Relaxed structures from a DFT study of these cases:
- an O vacancy with added F near the interface of amorphous ZrO2 on amorphous SiO2
- an O vacancy near the interface of amorphous ZrO2 on amorphous SiO2

They can include metastable forms and reference structures, such as a clean host or a free molecule. Learned potentials proposed many of the starting structures, and made any amorphous part.

A periodic cell (FO150Si35Zr40, net moment 1 μB), relaxed in HSE06:
226
Lattice="11 0 0 0 11 0 0 0 24.5741" pbc="T T T"
O 6.981 3.695 0.061
Zr 8.031 7.381 0.121
Si 7.953 2.389 0.188
Zr 3.283 10.781 0.244
O 0.711 8.756 0.527
O 1.184 3.265 0.566
O 7.003 1.272 0.942
Zr 4.314 7.606 0.92
O 9.262 2.83 1.076
Zr 10.59 4.653 1.153
O 6.225 8.019 1.236
O 1.616 0.272 1.298
O 8.993 8.74 1.42
Zr 10.779 10.407 1.375
O 8.714 5.862 1.502
Zr 7.234 10.096 1.502
O 3.958 0.899 1.905
O 3.397 9.269 1.94
O 8.988 0.155 2.024
Zr 2.201 2.112 2.11
O 0.641 5.866 2.316
O 3.444 6.698 2.511
O 4.154 3.385 2.57
Zr 5.642 1.968 2.747
O 0.153 1.45 2.933
O 7.362 3.032 3.01
O 0.191 9.12 3.004
O 5.826 10.809 2.966
Zr 9.247 1.906 3.139
O 9.806 4.14 3.242
Zr 7.887 4.994 3.195
Zr 1.66 7.658 3.287
O 7.525 9.143 3.342
Zr 9.329 8.286 3.444
O 1.541 3.473 3.473
Zr 3.714 10.463 3.547
Zr 3.995 5.08 3.732
O 5.971 5.51 3.677
O 2.529 1.015 3.97
O 8.201 0.607 4.427
Zr 0.382 4.998 4.375
O 8.337 6.652 4.359
O 10.928 7.115 4.46
O 2.207 5.983 4.649
O 2.736 8.769 4.551
O 5.353 1.693 4.688
Zr 6.692 10.119 4.904
Zr 1.146 2.005 5.082
O 10.012 2.356 5.239
O 4.694 10.166 5.261
O 3.889 3.878 5.399
O 9.276 9.074 5.361
O 7.619 4.412 5.502
O 6.182 8.185 5.54
O 0.302 0.175 5.73
Zr 6.57 6.23 5.735
O 4.508 6.29 5.66
O 1.275 3.896 5.892
Zr 9.228 0.372 6.148
O 10.179 5.305 6.071
Zr 4.16 8.373 6.235
Zr 9.856 7.314 6.297
Zr 4.482 2.196 6.433
Zr 9.051 3.651 6.634
O 2.45 1.633 6.713
Zr 2.78 5.15 6.676
O 7.33 10.664 6.762
O 8.081 6.749 7.142
O 0.492 8.059 7.211
O 8.419 1.841 7.256
Zr 0.897 10.101 7.269
O 2.831 9.688 7.431
O 4.918 0.543 7.634
O 3.206 6.999 7.573
O 5.954 2.86 7.698
O 9.882 10.356 7.846
O 3.467 3.675 8.035
O 5.118 8.726 7.995
O 1.276 5.511 8.103
O 0.107 3.012 8.18
O 5.861 5.742 8.232
Zr 6.804 0.963 8.332
O 8.874 4.245 8.569
Zr 1.896 2.23 8.654
O 1.019 0.394 8.803
Zr 1.699 7.401 8.897
Zr 7.835 6.015 9.068
Zr 4.043 10.33 9.068
Zr 5.165 3.99 9.368
Zr 10.893 4.618 9.365
O 9.846 6.497 9.352
Zr 4.93 7.351 9.447
O 3.425 1.27 9.658
O 0.452 8.915 9.723
O 6.106 10.423 9.711
O 8.469 1.088 9.754
O 3.218 8.489 9.769
Zr 10.176 10.777 9.833
O 6.955 7.585 9.918
O 3.849 5.771 10.078
O 6.031 2.19 10.179
O 6.95 4.587 10.306
O 1.455 3.544 10.448
O 1.127 6.242 10.592
Zr 8.046 2.863 10.719
O 9.106 9.276 10.788
O 9.89 3.719 11.037
Zr 10.44 7.641 11.016
Zr 7.08 9.331 11.11
O 10.893 0.964 11.203
O 4.065 3.632 11.17
O 5.136 8.318 11.466
O 3.939 10.569 11.469
Zr 4.282 1.648 11.551
Zr 2.686 5.065 11.636
O 8.933 6.639 11.965
Zr 0.317 2.632 12.069
O 7.332 10.827 12.319
Si 4.215 9.287 12.408
O 2.441 1.884 12.485
O 7.982 2.33 12.584
O 0.415 7.709 12.698
O 5.526 1.582 13.073
Si 7.071 1.135 13.216
O 1.178 4.351 13.19
O 3.591 5.845 13.245
O 7.257 8.146 13.16
O 2.936 8.707 13.223
Si 8.4 6.99 13.421
O 5.224 9.684 13.652
O 0.413 1.877 13.932
Si 1.962 1.475 14
O 7.76 5.761 14.235
Si 0.099 7.57 14.259
O 2.189 10.928 14.26
O 9.842 4.253 14.367
O 9.49 7.674 14.407
Si 6.198 8.608 14.35
Si 0.42 4.609 14.637
Si 4.415 5.966 14.629
Si 2.296 9.375 14.571
O 7.475 0.804 14.741
O 5.383 7.277 14.7
O 5.266 4.593 14.777
O 0.6 6.189 14.917
O 2.881 2.321 15.014
O 0.854 8.791 14.973
Si 8.539 4.716 15.205
O 7.501 3.511 15.544
O 7.104 9.293 15.497
O 3.202 9.167 15.891
Si 7.662 10.774 15.947
Si 5.959 3.771 15.964
O 0.735 3.865 16.041
O 3.552 6.046 16.011
O 5.042 2.546 16.445
Si 3.492 2.097 16.49
O 9.191 10.858 16.487
O 9.02 5.453 16.563
O 3.366 0.563 16.877
O 0.307 1.382 17.05
O 6.758 0.194 17.212
Si 0.919 2.886 17.318
F 6.095 4.681 17.253
Si 3.319 10.029 17.252
O 2.517 2.833 17.546
Si 3.919 6.31 17.568
Si 9.996 0.631 17.667
O 5.292 7.142 17.698
O 4.714 9.686 17.922
Si 8.927 5.733 18.152
O 2.717 7.094 18.279
O 9.136 1.809 18.403
O 2.237 9.636 18.387
Si 6.101 10.305 18.373
O 4.018 4.951 18.5
O 7.648 6.557 18.57
O 0.194 3.392 18.687
O 10.206 6.577 18.681
O 6.951 8.984 18.741
Si 6.389 7.463 18.838
O 8.771 4.335 18.924
O 10.323 10.578 18.852
Si 9.695 3.079 19.251
Si 2.4 8.299 19.303
O 5.897 0.244 19.654
O 1.027 7.954 20.01
Si 10.564 7.314 20.075
O 5.786 7.168 20.309
Si 9.778 10.203 20.335
O 9.631 8.596 20.428
O 3.529 8.481 20.462
O 8.322 10.815 20.626
Si 6.901 0.517 20.872
O 9.591 2.836 20.862
O 7.091 2.101 21.021
O 10.477 6.22 21.276
Si 4.6 7.6 21.312
O 10.797 10.856 21.42
Si 8.278 2.844 21.824
O 3.818 6.314 21.902
O 7.755 4.323 22.196
O 6.216 10.943 22.208
O 5.311 8.487 22.496
Si 0.375 0.343 22.84
O 0.964 1.872 22.788
Si 10.659 6.6 22.846
O 1.029 7.513 22.833
O 5.153 4.277 22.85
O 2.554 4.115 22.988
Si 3.815 5.17 23.065
O 1.671 10.295 23.144
O 8.478 2.057 23.245
Si 6.071 9.723 23.224
Si 6.644 4.639 23.343
O 9.414 7.471 23.334
Si 1.939 2.801 23.717
O 6.762 6.163 23.781
Si 1.543 8.709 23.752
O 10.755 5.36 23.894
O 7.46 9.35 23.971
O 10.412 0.095 24.084
O 3.127 8.656 24.103
O 3.073 1.795 24.3
O 3.882 5.947 24.475
O 5.238 10.252 24.53

A periodic cell (FO150Si35Zr40, charge -1), relaxed in HSE06:
226
Lattice="11 0 0 0 11 0 0 0 24.5741" pbc="T T T"
O 6.985 3.702 0.114
Zr 8.008 7.377 0.143
Si 7.957 2.394 0.217
Zr 3.265 10.775 0.254
O 0.701 8.752 0.513
O 1.178 3.285 0.582
Zr 4.299 7.608 0.924
O 6.999 1.269 0.951
O 9.264 2.829 1.109
Zr 10.575 4.663 1.166
O 1.591 0.28 1.301
O 6.206 8.027 1.255
O 8.985 8.748 1.414
Zr 10.763 10.396 1.357
O 8.7 5.876 1.534
Zr 7.223 10.098 1.503
O 3.948 0.893 1.913
O 3.375 9.275 1.939
O 8.988 0.157 2.023
Zr 2.196 2.119 2.116
O 0.63 5.876 2.316
O 3.433 6.704 2.517
O 4.148 3.384 2.569
Zr 5.634 1.969 2.757
O 0.152 1.474 2.959
O 7.354 3.029 3.031
O 0.178 9.121 2.993
O 5.817 10.804 2.968
Zr 9.238 1.906 3.153
Zr 7.872 4.998 3.237
O 9.798 4.147 3.257
Zr 1.648 7.664 3.288
O 7.512 9.133 3.331
Zr 9.316 8.281 3.437
O 1.548 3.492 3.473
Zr 3.705 10.468 3.554
Zr 3.973 5.078 3.742
O 5.951 5.5 3.702
O 2.519 1.016 3.975
O 8.181 0.599 4.421
Zr 0.369 5.009 4.38
O 8.33 6.659 4.38
O 10.915 7.124 4.455
O 2.717 8.781 4.55
O 5.317 1.693 4.684
O 2.188 5.995 4.651
Zr 6.684 10.095 4.907
Zr 1.122 2.004 5.077
O 9.991 2.347 5.242
O 9.248 9.083 5.344
O 4.687 10.16 5.262
O 3.859 3.88 5.399
O 7.621 4.422 5.513
O 6.16 8.166 5.541
O 0.278 0.17 5.723
O 4.475 6.287 5.668
Zr 6.537 6.213 5.787
O 1.248 3.901 5.888
Zr 9.202 0.371 6.147
O 10.165 5.318 6.074
Zr 4.134 8.371 6.242
Zr 9.827 7.322 6.289
Zr 4.442 2.191 6.434
O 2.412 1.637 6.709
Zr 9.058 3.646 6.652
Zr 2.751 5.153 6.685
O 7.302 10.662 6.756
O 8.385 1.844 7.245
O 8.066 6.775 7.15
O 0.465 8.053 7.204
Zr 0.869 10.095 7.264
O 2.804 9.693 7.429
O 4.884 0.544 7.632
O 3.165 7.005 7.566
O 5.916 2.866 7.676
O 9.844 10.338 7.827
O 3.429 3.672 8.028
O 5.093 8.723 7.991
O 0.052 3.033 8.145
O 1.25 5.511 8.118
O 5.846 5.753 8.185
Zr 6.768 0.97 8.332
O 8.833 4.257 8.562
Zr 1.84 2.236 8.656
O 0.96 0.41 8.773
Zr 1.668 7.403 8.909
Zr 7.812 6.032 9.069
Zr 4.023 10.329 9.076
Zr 5.128 3.985 9.358
Zr 10.85 4.625 9.369
O 9.813 6.494 9.383
Zr 4.91 7.346 9.447
O 3.368 1.264 9.644
O 8.43 1.098 9.738
O 0.427 8.922 9.706
O 6.076 10.43 9.706
O 3.194 8.48 9.762
Zr 10.128 10.781 9.817
O 6.941 7.595 9.912
O 5.993 2.197 10.145
O 3.827 5.764 10.067
O 6.898 4.608 10.293
O 1.397 3.538 10.423
O 1.102 6.261 10.619
Zr 7.98 2.872 10.716
O 9.075 9.277 10.777
O 9.828 3.723 11.012
Zr 10.43 7.663 11.048
O 4.013 3.611 11.133
Zr 7.061 9.35 11.135
O 10.864 0.97 11.153
O 5.123 8.31 11.423
O 3.883 10.547 11.424
Zr 4.178 1.639 11.566
Zr 2.655 5.049 11.646
O 8.967 6.672 12.042
Zr 0.238 2.638 12.064
O 7.336 10.884 12.284
Si 4.194 9.268 12.363
O 2.358 1.903 12.496
O 7.902 2.384 12.579
O 0.396 7.86 12.72
O 5.461 1.557 13.025
O 7.26 8.214 13.144
Si 7.017 1.168 13.209
O 1.039 4.34 13.169
O 3.603 5.754 13.211
O 2.955 8.638 13.186
Si 8.407 7.077 13.481
O 5.223 9.708 13.566
O 0.276 1.803 13.875
Si 1.826 1.407 13.984
O 2.074 10.845 14.093
O 7.744 5.896 14.318
Si 0.077 7.636 14.278
Si 6.154 8.625 14.325
O 9.669 4.209 14.382
O 9.48 7.85 14.427
Si 2.347 9.34 14.534
Si 0.243 4.607 14.608
Si 4.38 5.941 14.646
O 5.363 7.273 14.592
O 7.436 0.839 14.723
O 0.442 6.184 14.837
O 2.666 2.207 15.067
O 5.127 4.606 15.071
O 0.97 8.707 15.071
Si 8.379 4.727 15.267
O 7.028 9.339 15.484
O 7.245 3.709 15.681
O 3.388 9.304 15.762
O 3.381 6.354 15.88
Si 7.606 10.817 15.939
O 0.641 3.906 16.003
O 4.839 2.394 16.427
Si 3.308 2.023 16.544
Si 5.721 3.802 16.52
O 9.132 10.907 16.494
O 9.062 5.41 16.586
O 2.935 0.522 17.015
O 0.191 1.476 17.037
O 6.732 0.242 17.212
Si 3.265 9.982 17.227
Si 0.818 2.97 17.306
Si 4.013 6.208 17.376
O 4.776 4.826 17.508
O 2.407 2.915 17.562
Si 9.914 0.706 17.675
O 5.114 7.383 17.67
F 6.542 3.371 17.87
O 4.629 9.928 18.012
Si 8.827 5.758 18.134
O 2.248 9.141 18.156
O 7.46 6.544 18.292
Si 6.079 10.396 18.395
O 9.072 1.86 18.466
O 2.863 6.535 18.48
O 0.099 3.492 18.671
O 10.031 6.685 18.689
Si 6.302 7.516 18.745
O 6.888 9.033 18.734
O 10.297 10.636 18.839
O 8.724 4.452 19.062
Si 2.464 7.926 19.212
Si 9.624 3.156 19.277
O 5.949 0.311 19.697
O 1.08 7.703 19.953
Si 10.548 7.298 20.077
O 5.828 7.127 20.255
Si 9.818 10.257 20.337
O 3.539 8.352 20.373
O 9.756 8.654 20.482
O 8.358 10.83 20.689
Si 6.941 0.551 20.915
O 9.597 2.882 20.896
O 7.108 2.131 21.095
O 10.402 6.214 21.288
Si 4.638 7.556 21.258
O 10.853 10.93 21.392
Si 8.3 2.882 21.867
O 3.881 6.277 21.902
O 6.236 10.963 22.239
O 7.769 4.354 22.262
O 5.314 8.495 22.431
Si 0.388 0.364 22.838
O 0.971 1.891 22.814
Si 10.623 6.604 22.845
O 0.993 7.525 22.813
O 5.154 4.239 22.907
O 2.556 4.122 22.999
Si 3.829 5.159 23.08
Si 6.058 9.713 23.207
O 1.677 10.303 23.15
O 8.509 2.087 23.285
Si 6.638 4.637 23.392
O 9.383 7.471 23.354
Si 1.941 2.817 23.741
Si 1.533 8.706 23.737
O 6.715 6.165 23.826
O 10.737 5.373 23.908
O 7.434 9.335 23.98
O 10.409 0.087 24.063
O 3.113 8.641 24.096
O 3.066 1.81 24.337
O 3.867 5.947 24.485
O 5.207 10.229 24.511

A periodic cell (FO150Si35Zr40, charge +2, net moment 1 μB), relaxed in HSE06:
226
Lattice="11 0 0 0 11 0 0 0 24.5741" pbc="T T T"
Zr 7.941 7.33 0.129
Si 7.936 2.34 0.218
O 6.944 3.639 0.168
Zr 3.162 10.692 0.264
O 0.626 8.617 0.442
O 1.115 3.236 0.623
Zr 4.262 7.555 0.912
O 6.995 1.197 0.958
O 9.248 2.779 1.108
Zr 10.521 4.654 1.105
O 1.481 0.226 1.339
O 6.161 8.006 1.311
Zr 10.699 10.236 1.256
O 8.941 8.681 1.432
O 8.665 5.786 1.47
Zr 7.208 10.047 1.525
O 3.887 0.824 1.921
O 9.023 0.109 2.045
O 3.272 9.198 1.963
Zr 2.16 2.062 2.131
O 0.59 5.823 2.334
O 4.105 3.328 2.546
O 3.412 6.656 2.532
Zr 5.61 1.933 2.724
O 7.341 2.969 3.032
O 0.18 9.058 2.971
O 5.796 10.789 2.979
O 0.19 1.582 3.083
Zr 9.239 1.88 3.143
Zr 7.836 4.944 3.168
O 9.773 4.114 3.255
Zr 1.686 7.664 3.317
O 7.528 9.161 3.385
Zr 9.317 8.277 3.484
Zr 3.696 10.42 3.555
O 1.662 3.512 3.654
Zr 3.925 5.015 3.711
O 5.92 5.434 3.701
O 2.504 0.951 3.997
Zr 0.322 5.018 4.323
O 8.293 6.619 4.303
O 8.216 0.603 4.453
O 10.914 7.109 4.491
O 2.751 8.755 4.598
O 5.32 1.719 4.678
O 2.184 5.98 4.693
Zr 6.689 10.15 4.931
Zr 1.095 1.899 5.086
O 10.008 2.376 5.332
O 4.689 10.201 5.29
O 9.278 9.031 5.417
O 3.876 3.938 5.453
O 7.624 4.411 5.53
O 6.21 8.221 5.599
Zr 6.58 6.243 5.702
O 4.51 6.362 5.683
O 0.28 0.128 5.771
O 1.298 3.904 5.901
O 10.239 5.272 6.102
Zr 9.206 0.402 6.2
Zr 9.921 7.318 6.344
Zr 4.205 8.437 6.281
Zr 4.477 2.224 6.428
O 2.448 1.68 6.731
Zr 9.037 3.686 6.687
Zr 2.878 5.289 6.71
O 7.314 10.724 6.787
O 8.129 6.697 7.124
O 0.542 8.094 7.225
O 8.412 1.889 7.297
Zr 0.868 10.13 7.38
O 2.809 9.719 7.532
O 4.92 0.609 7.668
O 5.946 2.929 7.692
O 3.326 7.066 7.665
O 9.849 10.425 7.911
O 5.153 8.85 8.046
O 0.161 3.195 8.099
O 3.473 3.761 8.056
O 1.329 5.617 8.082
O 5.905 5.833 8.251
Zr 6.793 1.053 8.365
Zr 1.921 2.318 8.673
O 8.831 4.211 8.746
O 0.968 0.543 8.823
Zr 1.775 7.501 8.923
Zr 7.861 6.153 9.092
Zr 4.064 10.395 9.117
O 9.892 6.584 9.286
Zr 5.177 4.082 9.355
Zr 10.959 4.74 9.38
Zr 4.997 7.445 9.473
O 3.431 1.339 9.682
O 0.505 9.04 9.664
O 8.524 1.3 9.767
O 6.156 10.555 9.775
O 7.05 7.762 9.89
O 3.277 8.555 9.85
Zr 10.166 10.963 9.876
O 3.91 5.854 10.085
O 6.119 2.337 10.185
O 1.462 3.648 10.438
O 6.938 4.761 10.367
Zr 8.116 3.123 10.563
O 1.15 6.348 10.585
O 9.142 9.43 10.814
Zr 10.483 7.785 10.971
O 4.078 3.676 11.117
O 9.901 3.861 11.117
O 10.922 1.145 11.214
Zr 7.13 9.494 11.185
O 5.239 8.389 11.452
O 3.997 10.626 11.484
Zr 4.274 1.717 11.581
Zr 2.779 5.13 11.638
O 8.972 6.792 11.889
Zr 0.345 2.784 12.137
O 7.495 0.169 12.251
Si 4.277 9.318 12.393
O 2.479 2.001 12.532
O 0.41 7.913 12.665
O 5.538 1.708 13.083
O 8.047 2.6 13.187
O 1.379 4.431 13.205
O 3.824 5.753 13.2
O 7.343 8.287 13.181
O 3.028 8.667 13.189
Si 7.031 1.213 13.372
Si 8.461 7.092 13.367
O 5.32 9.715 13.615
O 0.388 1.878 13.902
Si 1.936 1.471 13.997
O 10.03 4.465 14.072
O 7.791 5.805 14.059
O 2.266 10.924 14.061
Si 0.15 7.707 14.235
O 9.541 7.699 14.412
Si 6.227 8.608 14.381
O 7.79 3.236 14.479
Si 2.389 9.405 14.511
Si 0.552 4.773 14.592
Si 4.488 5.93 14.657
O 5.481 7.229 14.665
O 7.287 0.691 14.842
Si 8.616 4.653 14.838
O 0.734 6.342 14.848
O 0.93 8.898 14.967
O 2.704 2.24 15.163
O 5.237 4.555 15.151
O 7.062 9.225 15.609
O 3.365 9.254 15.782
O 3.424 6.214 15.861
O 0.68 4.021 16.008
Si 7.585 10.714 16.062
O 8.87 5.094 16.38
O 9.125 10.861 16.515
Si 5.311 3.796 16.594
Si 3.12 1.926 16.693
O 4.676 2.323 16.735
F 6.826 3.566 16.914
O 0.059 1.572 16.98
O 2.724 0.422 17.057
O 6.728 0.167 17.33
Si 0.688 3.045 17.31
Si 3.178 9.9 17.259
Si 3.883 6.166 17.42
Si 9.876 0.707 17.682
O 2.251 2.87 17.67
O 4.612 4.747 17.69
O 4.959 7.336 17.708
Si 8.652 5.615 17.939
O 7.313 6.476 18.034
O 4.544 9.943 18.032
O 2.173 9.033 18.157
O 2.675 6.43 18.436
O 8.978 1.816 18.474
Si 6.003 10.32 18.475
O 10.904 3.593 18.615
O 9.854 6.527 18.553
Si 6.22 7.418 18.716
O 6.784 8.933 18.766
O 10.319 10.657 18.83
O 8.452 4.354 18.916
Si 9.464 3.157 19.248
Si 2.332 7.817 19.216
O 5.866 0.224 19.778
Si 10.372 7.193 19.945
O 0.913 7.588 19.868
O 5.768 6.979 20.218
O 9.614 8.587 20.299
Si 9.77 10.194 20.285
O 3.441 8.185 20.358
O 8.325 10.806 20.649
Si 6.91 0.503 20.949
O 9.488 2.952 20.868
O 7.052 2.092 21.09
O 10.23 6.165 21.208
Si 4.591 7.445 21.241
O 10.816 10.794 21.375
Si 8.216 2.88 21.872
O 3.858 6.181 21.932
O 7.657 4.332 22.3
O 6.247 10.928 22.296
O 5.279 8.444 22.364
O 0.902 7.475 22.704
Si 0.329 0.281 22.811
O 0.897 1.816 22.829
Si 10.526 6.553 22.758
O 2.477 4.05 23.027
O 5.072 4.141 22.997
Si 3.755 5.079 23.123
Si 5.989 9.65 23.203
O 1.623 10.233 23.157
O 8.471 2.072 23.276
O 9.293 7.405 23.319
Si 6.548 4.578 23.46
Si 1.477 8.604 23.673
Si 1.857 2.748 23.765
O 10.687 5.332 23.841
O 6.596 6.108 23.909
O 7.355 9.272 24.008
O 10.322 10.994 24.013
O 3.045 8.547 24.083
O 2.967 1.741 24.394
O 3.777 5.886 24.52
O 5.09 10.136 24.487
